First-principles data

An O atom (bonded to 1 Ga and 3 Zn; 2.88 Å from the defect) at an O vacancy with one H 2.3 Å away (charge +1; as H on metal; the missing O was bonded to 1 In, 1 Ga and 2 Zn; the metals nearest to the vacant site are Ga at 2.0 Å, Zn at 2.2 Å, Zn at 2.4 Å, In at 3.0 Å and Ga at 3.1 Å) in am-InGaZnO4 was studied in LAK on r2SCAN geometries (remark: such values missed their lab check; a learned potential made the glass), where its nuclear quadrupole coupling constant C_Q of ¹⁷O equals 1.46 MHz.

Within DFT-r2SCAN, an O atom (bonded to 2 In and 1 Ga; 3.10 Å from the defect) at an O vacancy (charge 0; the missing O was bonded to 1 In and 2 Ga; nearest metals In at 1.5 Å, Ga at 1.9 Å, In at 3.2 Å, Ga at 3.2 Å and Ga at 3.4 Å) in amorphous oxide of In and Ga in the atomic ratio 2:1 (remark: such values missed their lab check; a learned potential made the glass; includes a lasting rearrangement of the glass) is found to have a nuclear quadrupole coupling constant C_Q of ¹⁷O of 4.13 MHz and a η (EFG) of 0.67.

Within DFT-r2SCAN, an O atom (bonded to 3 In at 2.06 to 2.20 Å) in amorphous In-Ga-Zn oxide (In:Ga:Zn = 4:1:1) (defect-free, quenched sample 5) (remark: such values missed their lab check; a learned potential made the glass) is found to have a nuclear quadrupole coupling constant C_Q of ¹⁷O of 5.01 MHz and a η (EFG) of 0.57.

An O atom (bonded to 1 Ga and 2 Zn; 2.77 Å from the defect) at an O vacancy with one H 3.5 Å away (charge -1; as H on metal; the missing O was bonded to 2 Ga and 1 Zn; the metals nearest to the vacant site are Ga at 1.3 Å, Ga at 1.8 Å, Zn at 2.1 Å, Ga at 3.2 Å and Ga at 3.5 Å) in amorphous Ga-Zn oxide (Ga:Zn = 2:1) was studied in DFT-r2SCAN (remark: such values missed their lab check; a learned potential made the glass; metals trap two of the electrons), where its nuclear quadrupole coupling constant C_Q of ¹⁷O equals 6.82 MHz and its η (EFG) equals 0.38.

An O atom (bonded to 1 In and 2 Ga at 1.83 to 2.24 Å) in amorphous In-Ga-Zn-O (In:Ga:Zn = 1:4:1) (non-defective cell, melt-quench realization 5) was studied in DFT-r2SCAN (remark: such values missed their lab check; a learned potential made the glass), where its nuclear quadrupole coupling constant C_Q of ¹⁷O equals 5.72 MHz and its η (EFG) equals 0.45.

An O atom (bonded to 1 Ga and 3 Zn at 1.94 to 2.24 Å) in amorphous In-Ga-Zn-O (In:Ga:Zn = 2:1:3) (non-defective cell, melt-quench realization 5) was studied in HSE06 on r2SCAN geometries (remark: such values missed their lab check; a learned potential made the glass), where its nuclear quadrupole coupling constant C_Q of ¹⁷O equals 2.76 MHz.

An O atom (bonded to 1 In and 3 Zn; 3.44 Å from the defect) at an O vacancy with one H 2.7 Å away (charge -1; as H on metal; the missing O was bonded to 4 Zn; the metals nearest to the vacant site are Zn at 1.6 Å, Zn at 1.7 Å, Zn at 1.7 Å, Zn at 2.8 Å and Zn at 3.1 Å) in amorphous oxide of In and Zn in the atomic ratio 1:5 was studied in DFT-r2SCAN (remark: such values missed their lab check; a learned potential made the glass; metals trap two of the electrons, and in HSE06 such forms are almost never as stable as charge +1), where its nuclear quadrupole coupling constant C_Q of ¹⁷O equals 1.88 MHz and its η (EFG) equals 0.29.

An O atom (bonded to 3 In; to 4 In without the defect; 3.34 Å from the defect) at interstitial H (charge -1; as a hydroxyl; nearest metals Zn at 2.4 Å, In at 2.6 Å, In at 2.9 Å, In at 3.0 Å and In at 3.0 Å) in amorphous oxide of In and Zn in the atomic ratio 5:1 was studied in HSE06 on r2SCAN geometries (remark: such values missed their lab check; a learned potential made the glass; the structure isn't a minimum in HSE06; it may ionize in a larger cell; metals trap two of the electrons, and in HSE06 such forms are almost never as stable as charge +1; includes a lasting rearrangement of the glass), where its nuclear quadrupole coupling constant C_Q of ¹⁷O equals 2.88 MHz.

Within HSE06 on r2SCAN geometries, an O atom (bonded to 3 In and 1 Ga; 3.30 Å from the defect) at an O vacancy holding two H (charge 0; as two H on metals; the missing O was bonded to 1 In, 2 Ga and 1 Zn; nearest metals Ga at 1.7 Å, Zn at 1.8 Å, In at 2.2 Å, Ga at 3.1 Å and In at 3.7 Å) in amorphous In-Ga-Zn-O (In:Ga:Zn = 2:1:1) (remark: such values missed their lab check; a learned potential made the glass) is found to have a nuclear quadrupole coupling constant C_Q of ¹⁷O of -3.95 MHz.

An O atom (bonded to 2 In and 1 Zn; to 2 In and 2 Zn without the defect; 2.92 Å from the defect) at an O vacancy (charge 0; the missing O was bonded to 1 In, 1 Ga and 1 Zn; nearest metals Ga at 1.4 Å, Zn at 1.6 Å, In at 2.1 Å, Zn at 3.3 Å and Zn at 3.4 Å) in amorphous In-Ga-Zn-O (In:Ga:Zn = 5:1:3) was studied in LAK on r2SCAN geometries (remark: such values missed their lab check; a learned potential made the glass), where its nuclear quadrupole coupling constant C_Q of ¹⁷O equals 4.55 MHz.

An O atom (bonded to 1 Ga and 2 Zn; 3.10 Å from the defect) at an O vacancy (charge 0; the missing O was bonded to 2 Ga and 2 Zn; nearest metals Ga at 1.5 Å, Zn at 1.5 Å, Ga at 1.9 Å, Zn at 2.9 Å and Ga at 3.5 Å) in amorphous oxide of Ga and Zn in the atomic ratio 1:2 was studied in DFT-r2SCAN (remark: such values missed their lab check; a learned potential made the glass), where its nuclear quadrupole coupling constant C_Q of ¹⁷O equals 4.63 MHz and its η (EFG) equals 0.60.

An O atom (bonded to 1 In, 1 Ga and 2 Zn; 3.51 Å from the defect) at interstitial H (charge -1; as a hydroxyl; nearest metals Ga at 2.4 Å, Ga at 2.5 Å, In at 2.6 Å, In at 2.7 Å and Zn at 3.2 Å) in amorphous In-Ga-Zn-O (In:Ga:Zn = 3:1:2) was studied in HSE06 on r2SCAN geometries (remark: such values missed their lab check; a learned potential made the glass; it may ionize in a larger cell; metals trap two of the electrons, and in HSE06 such forms are almost never as stable as charge +1), where its nuclear quadrupole coupling constant C_Q of ¹⁷O equals 1.77 MHz.

An O atom (bonded to 1 In, 1 Ga and 2 Zn; 2.54 Å from the defect) at an O vacancy holding one H (charge -1; as H on metal; the missing O was bonded to 1 In, 1 Ga and 1 Zn; nearest metals Ga at 1.5 Å, Zn at 1.9 Å, In at 2.0 Å, Zn at 3.4 Å and Zn at 3.7 Å) in amorphous In-Ga-Zn-O (In:Ga:Zn = 2:1:2) was studied in HSE06 on r2SCAN geometries (remark: such values missed their lab check; a learned potential made the glass; it may ionize in a larger cell; metals trap two of the electrons, and in HSE06 such forms are almost never as stable as charge +1), where its nuclear quadrupole coupling constant C_Q of ¹⁷O equals 3.35 MHz.

An O atom (bonded to 3 In and 1 Zn at 2.03 to 2.21 Å) in amorphous In-Ga-Zn-O (In:Ga:Zn = 10:1:1) (non-defective cell, melt-quench realization 7) was studied in DFT-r2SCAN (remark: such values missed their lab check; a learned potential made the glass), where its nuclear quadrupole coupling constant C_Q of ¹⁷O equals 2.09 MHz and its η (EFG) equals 0.74.

Within HSE06 on r2SCAN geometries, an O atom (bonded to 3 Ga at 1.82 to 2.00 Å) (the 3rd highest in coupling of 3 such) in amorphous Ga2O3 (defect-free, quenched sample 8) (remark: such values missed their lab check; a learned potential made the glass) is found to have a nuclear quadrupole coupling constant C_Q of ¹⁷O of 4.80 MHz.

Within DFT-r2SCAN, an O atom (bonded to 3 In and 1 Zn at 2.13 to 2.23 Å) in amorphous oxide of In and Zn in the atomic ratio 2:1 (non-defective cell, melt-quench realization 8) (remark: such values missed their lab check; a learned potential made the glass) is found to have a nuclear quadrupole coupling constant C_Q of ¹⁷O of -1.66 MHz and a η (EFG) of 0.76.

Within DFT-r2SCAN, an O atom (bonded to 4 In at 2.10 to 2.30 Å) (the higher in coupling of 2 such) in am-In2O3 (non-defective cell, melt-quench realization 5) (remark: such values missed their lab check; a learned potential made the glass) is found to have a nuclear quadrupole coupling constant C_Q of ¹⁷O of -1.69 MHz and a η (EFG) of 0.65.

An O atom (bonded to 1 In and 2 Ga; 3.25 Å from the defect) at interstitial H (charge +1; as a hydroxyl; nearest metals Ga at 2.3 Å, Ga at 2.5 Å, In at 2.8 Å, Ga at 2.8 Å and In at 3.3 Å) in amorphous oxide of In and Ga in the atomic ratio 1:5 was studied in LAK on r2SCAN geometries (remark: such values missed their lab check; a learned potential made the glass; includes a lasting rearrangement of the glass), where its nuclear quadrupole coupling constant C_Q of ¹⁷O equals 4.03 MHz.

An O atom (bonded to 2 In and 1 Ga; 3.26 Å from the defect) (the higher in coupling of 2 such) at two interstitial H from a split H2 (charge 0; as one H on metal and a hydroxyl; the metals nearest to either H are In at 1.9 Å, In at 2.4 Å, Ga at 2.4 Å, In at 2.5 Å and In at 2.9 Å) in amorphous oxide of In and Ga in the atomic ratio 3:1 was studied in LAK on r2SCAN geometries (remark: such values missed their lab check; a learned potential made the glass), where its nuclear quadrupole coupling constant C_Q of ¹⁷O equals 5.10 MHz.

Within HSE06 on r2SCAN geometries, an O atom (bonded to 2 Ga and 1 Zn; to 2 Ga and 2 Zn without the defect; 2.91 Å from the defect) at an O vacancy holding two H (charge +2; as one H on metal and a hydroxyl; the missing O was bonded to 2 Ga and 1 Zn; nearest metals Ga at 1.7 Å, Zn at 2.0 Å, Ga at 2.9 Å, Zn at 3.0 Å and Ga at 3.3 Å) in amorphous oxide of Ga and Zn in the atomic ratio 1:5 (remark: such values missed their lab check; a learned potential made the glass; the sign means little, as η is near 1) is found to have a nuclear quadrupole coupling constant C_Q of ¹⁷O of 4.47 MHz.

An O atom (bonded to 1 Ga and 3 Zn; 3.44 Å from the defect) at interstitial H (charge -1; as a hydroxyl; nearest metals Zn at 2.4 Å, Ga at 2.5 Å, Ga at 2.6 Å, Zn at 2.7 Å and Ga at 3.0 Å) in amorphous oxide of Ga and Zn in the atomic ratio 1:1 was studied in HSE06 on r2SCAN geometries (remark: such values missed their lab check; a learned potential made the glass; metals trap two of the electrons; includes a lasting rearrangement of the glass), where its nuclear quadrupole coupling constant C_Q of ¹⁷O equals -3.49 MHz.

An O atom (bonded to 4 In; 3.51 Å from the defect) at an O vacancy holding one H (charge -1; as H on metal; the missing O was bonded to 4 In; nearest metals In at 2.2 Å, In at 2.3 Å, In at 2.5 Å, In at 2.6 Å and Ga at 3.5 Å) in amorphous In-Ga-Zn-O (In:Ga:Zn = 3:1:1) was studied in LAK on r2SCAN geometries (remark: such values missed their lab check; a learned potential made the glass; it may ionize in a larger cell; metals trap two of the electrons, and in HSE06 such forms are almost never as stable as charge +1), where its nuclear quadrupole coupling constant C_Q of ¹⁷O equals -1.87 MHz.

Within DFT-r2SCAN, an O atom (bonded to 1 In and 2 Zn; to 2 In and 2 Zn without the defect; 3.56 Å from the defect) at an O vacancy holding one H (charge -1; as H on metal; the missing O was bonded to 2 In and 2 Zn; nearest metals Zn at 1.7 Å, Zn at 2.0 Å, In at 2.1 Å, In at 2.1 Å and In at 3.1 Å) in amorphous In-Ga-Zn-O (In:Ga:Zn = 1:1:2) (remark: such values missed their lab check; a learned potential made the glass; it may ionize in a larger cell; metals trap two of the electrons, and in HSE06 such forms are almost never as stable as charge +1) is found to have a nuclear quadrupole coupling constant C_Q of ¹⁷O of -3.85 MHz and a η (EFG) of 0.47.

Within HSE06 on r2SCAN geometries, an O atom (bonded to 2 In and 1 Ga; 2.73 Å from the defect) at an O vacancy with one H 5.5 Å away (charge +1; as H on metal; the missing O was bonded to 1 In and 2 Ga; the metals nearest to the vacant site are Ga at 1.8 Å, Ga at 2.1 Å, In at 2.3 Å, Ga at 2.8 Å and Ga at 3.3 Å) in amorphous In-Ga-Zn-O (In:Ga:Zn = 2:3:1) (remark: such values missed their lab check; a learned potential made the glass) is found to have a nuclear quadrupole coupling constant C_Q of ¹⁷O of 4.64 MHz.

Within LAK on r2SCAN geometries, an O atom (of a hydroxyl; neighbours Ga at 1.86 Å (which has 4 O), Ga at 1.88 Å (5 O); H at 0.994 Å; 0.99 Å from the defect) at interstitial H (charge +1; as a hydroxyl; nearest metals Ga at 2.5 Å, Ga at 2.6 Å, Ga at 2.8 Å, Ga at 2.9 Å and In at 3.1 Å) in amorphous In-Ga oxide (In:Ga = 1:2) (remark: such values missed their lab check; a learned potential made the glass; includes a lasting rearrangement of the glass) is found to have a nuclear quadrupole coupling constant C_Q of ¹⁷O of 6.25 MHz and a η (EFG) of 0.73.

An O atom (bonded to 1 In, 1 Ga and 1 Zn at 1.88 to 2.07 Å) in amorphous In-Ga-Zn-O (In:Ga:Zn = 1:2:1) (non-defective cell, melt-quench realization 7) was studied in HSE06 on r2SCAN geometries (remark: such values missed their lab check; a learned potential made the glass), where its nuclear quadrupole coupling constant C_Q of ¹⁷O equals 5.97 MHz.

Within DFT-r2SCAN, an O atom (bonded to 3 In and 1 Ga; 3.64 Å from the defect) at an O vacancy holding one H (charge +1; as H on metal; the missing O was bonded to 3 In and 1 Ga; nearest metals Ga at 1.9 Å, In at 2.3 Å, In at 2.6 Å, In at 2.7 Å and Ga at 3.6 Å) in amorphous oxide of In and Ga in the atomic ratio 1:1 (remark: such values missed their lab check; a learned potential made the glass; the sign means little, as η is near 1) is found to have a nuclear quadrupole coupling constant C_Q of ¹⁷O of -1.71 MHz and a η (EFG) of 0.98.

An O atom (bonded to 2 In and 2 Zn; 2.63 Å from the defect) at an O vacancy holding two H (charge 0; as two H on metals; the missing O was bonded to 2 In and 2 Zn; nearest metals Zn at 1.9 Å, In at 2.4 Å, Zn at 2.6 Å, In at 2.8 Å and Zn at 3.0 Å) in amorphous oxide of In and Zn in the atomic ratio 1:2 was studied in HSE06 on r2SCAN geometries (remark: such values missed their lab check; a learned potential made the glass), where its nuclear quadrupole coupling constant C_Q of ¹⁷O equals -2.26 MHz.

Within HSE06 on r2SCAN geometries, an O atom (bonded to 3 In and 1 Zn; 3.72 Å from the defect) at interstitial H (charge -1; as H on metal; nearest metals Zn at 1.7 Å, Zn at 1.7 Å, Zn at 2.1 Å, In at 3.4 Å and Zn at 3.5 Å) in amorphous In-Zn oxide (In:Zn = 1:1) (remark: such values missed their lab check; a learned potential made the glass; usually not the lowest form at this charge; includes a lasting rearrangement of the glass; the sign means little, as η is near 1) is found to have a nuclear quadrupole coupling constant C_Q of ¹⁷O of -2.44 MHz.